tantalum(V) oxide (Pmmn, No. 59); DFT-PBEsol; lattice parameter along the a axis: 3.845 Å; cell parameter along the b axis: 13.02 Å; c-axis lattice parameter: 3.867 Å